Computed values

With DFT-r2SCAN, we obtain for the (110) surface of Mo5Pt4 (I4/mmm) (17.7 Å film) an average distance from each atom to its closest neighbor of 2.686 Å, a film thickness measured between the outermost atomic centers of 15.73 Å and a shortest interatomic distance of 2.612 Å.
With DFT-r2SCAN, we obtain for a (001)-oriented surface of magnesium hafnium oxide (MgHf$_{2}$O$_{5}$) (Cmcm, no. 63) (t$_{film}$ = 10.4 Å) an average distance from each atom to its closest neighbor of 1.954 Å, a film thickness measured between the outermost atomic centers of 9.297 Å and a shortest interatomic distance of 1.831 Å.
Calculations on the (100) surface of Nb4CrN5 (I4/m) (10.3 Å film) with DFT-r2SCAN yield an average distance from each atom to its closest neighbor of 2.078 Å, a film thickness measured between the outermost atomic centers of 9.711 Å and a shortest interatomic distance of 1.991 Å.
With DFT-r2SCAN, we obtain for a (010)-oriented surface of WAg intermetallic (Cmme, no. 67) (t$_{film}$ = 8.9 Å) an average distance from each atom to its closest neighbor of 2.712 Å, a film thickness measured between the outermost atomic centers of 7.072 Å and a shortest interatomic distance of 2.529 Å.
With DFT-r2SCAN, we obtain for the (100) surface of Y2HfRh2 (P4/mbm) (10.4 Å film) an average distance from each atom to its closest neighbor of 2.712 Å, a film thickness measured between the outermost atomic centers of 9.464 Å and a shortest interatomic distance of 2.568 Å.
With DFT-HSE06, we obtain for a (11-20)-oriented surface of ordered GeS$_{0.5}$Se$_{0.25}$Te$_{0.25}$ (R3m, no. 160) (t$_{film}$ = 5.9 Å) an average distance from each atom to its closest neighbor of 2.406 Å, a film thickness measured between the outermost atomic centers of 4.185 Å and a shortest interatomic distance of 2.180 Å.
Calculations on the (110) surface of Zr2ZnIn (P4/mmm) (8.6 Å film) with DFT-r2SCAN yield an average distance from each atom to its closest neighbor of 2.914 Å, a film thickness measured between the outermost atomic centers of 6.804 Å and a shortest interatomic distance of 2.851 Å.
With DFT-PBEsol, we obtain for a (010)-oriented film of yttrium iridium germanide (Y$_{2}$IrGe) (roughly 8 angstroms thick, using the ordered phase's crystallographic axes, outermost iridium atoms replaced by nickel) an average distance from each atom to its closest neighbor of 2.632 Å, a geometric thickness (center to center of the outermost atoms) of 6.271 Å and a d$_{NN}$ between a substituted site and the rest of the film of 2.376 Å.
Calculations on a (001)-oriented surface of YFeAl$_{4}$ intermetallic (Pmma, no. 51) (t$_{film}$ = 20.0 Å) with DFT-r2SCAN yield an average distance from each atom to its closest neighbor of 2.512 Å, a film thickness measured between the outermost atomic centers of 18.22 Å and a shortest interatomic distance of 2.293 Å.
With DFT-r2SCAN, we obtain for the (001) surface of YWN2 (Pnma) (5.2 Å film) an average distance from each atom to its closest neighbor of 2.074 Å, a film thickness measured between the outermost atomic centers of 4.860 Å and a shortest interatomic distance of 1.927 Å.
With DFT-r2SCAN, we obtain for a (110)-oriented surface of Ti$_{3}$Pd$_{2}$ intermetallic (P4/mmm, no. 123) (t$_{film}$ = 4.0 Å) an average distance from each atom to its closest neighbor of 2.648 Å, a film thickness measured between the outermost atomic centers of 1.999 Å and a shortest interatomic distance of 2.630 Å.
With DFT-r2SCAN, we obtain for the (101) surface of Zr5Te4 (I4/m) (7.2 Å film) an average distance from each atom to its closest neighbor of 2.841 Å, a film thickness measured between the outermost atomic centers of 5.849 Å and a shortest interatomic distance of 2.786 Å.